Co substituting for Al at the Σ3 (112)[1-10] symmetric tilt grain boundary in NiAl with the CsCl structure, one solute atom per 0.80 nm²
functional: RPBE
remark: not checked against measurements
ΔE<sub>seg</sub> for the lowest-energy segregation site, bulk NiAl substitutional reference (negative = attractive): -0.37 eV

NiAl(110)/SiO<sub>2</sub>(0001) coincidence interface (α-quartz, O-terminated), Ti on Al site, one solute atom per 1.74 nm², matched at 15:8 surface cells, rotated by 30°, SiO2 strained by 2.9% and 0.8%
functional: r2SCAN
remark: not checked against measurements; an idealized interface, with no sites tried inside the SiO2; the partner has distorted
ΔE<sub>seg</sub> for the lowest-energy segregation site, bulk NiAl substitutional reference (negative = attractive): -1.06 eV

S substituting for Ni at the coincidence interface of NiAl(110) with bcc Ta(110), substituting for Ni 0.5 Å from the interface plane, one solute atom per 0.70 nm², matched at 2:3 surface cells, rotated by 0°, Ta strained by 0.1% and 0.1%
functional: r2SCAN
remark: not checked against measurements; an idealized interface, with no sites tried inside the Ta
E<sub>seg</sub> relative to a substitutional site in bulk NiAl (negative if bound): -1.36 eV

Al_Ni at the NiAl(110)//Ru(0001) CSL interface, one antisite atom per 0.93 nm², matched at 8:15 surface cells, rotated by 30°, Ru strained by -0.2% and -2.2%
functional: PBEsol
remark: not checked against measurements; an idealized interface, with no sites tried inside the Ru
ΔE<sub>seg</sub> for the lowest-energy segregation site, bulk NiAl substitutional reference (negative = attractive): -1.45 eV

Al occupying Ni sites at the coincidence-lattice interface of NiAl(110) against Si-terminated SiC(111) of the 3C polytype, substituting for Ni 0.9 Å from the interface plane, one antisite atom per 1.16 nm², matched at 10:14 surface cells, rotated by 10.9°, SiC strained by 1.4% and -0.6%
functional: r2SCAN
remark: not checked against measurements; an idealized interface, with no sites tried inside the SiC
E<sub>seg</sub> relative to a substitutional site in bulk NiAl (negative if bound): -0.66 eV